Q: What does optB88-vdW give for orthorhombic Ca-In-Au-Al compound CaInAuAl (Cmc2₁)?
A: The N(E) within ~0.2 eV of EF is 0.342 states/eV per atom.

Task: estimate the HLE17 result for trigonal barium calcium antimonide (BaCa₂Sb₂) (P3̄m1).
Answer: reciprocal of the direction-averaged inverse hole effective mass 0.739 mₑ

Q: What does DFT-PBEsol give for trigonal SnSi₂Ge₃ (P3m1) ((0001)-plane biaxial strain: -0.5%)?
A: The V/N is 23.4 Å³/atom.

Q: What does DFT-r2SCAN give for monoclinic potassium lithium titanium selenide (K₂Li₂TiSe₄) (C2/m) (remark: without LO-TO splitting)?
A: The highest phonon wavenumber at q = 0 (without LO–TO splitting) is 441 cm^-1.

Task: estimate the DFT-PBEsol result for Ba2AuCu (R3m) (+2.4% uniaxial strain along [1-100]).
Answer: lowest optical-branch frequency at the BZ center (negative for an imaginary mode) 45.74 cm^-1

Task: estimate the PET-OMAD-S (machine-learned potential) result for TiSi3C4 (R3m).
Answer: bulk modulus 195 GPa

Task: estimate the DFT-PBEsol result for tetragonal CoNiTe₂O₂ (P4mm).
Answer: single-crystal elastic constant C13 69.00 GPa, single-crystal elastic constant C33 117.4 GPa, single-crystal elastic constant C44 5.01 GPa, largest local magnetic moment (spin contribution) 0.493 μB and Poisson's ratio (Voigt–Reuss–Hill average) 0.403

Q: What does PET-OMat-S (machine-learned potential) give for monoclinic MgPb₅SSe₅ (P2/m) ((001)-plane biaxial strain: +4.5%) (remark: without LO-TO splitting)?
A: The highest phonon wavenumber at q = 0 (without LO–TO splitting) is 188 cm^-1.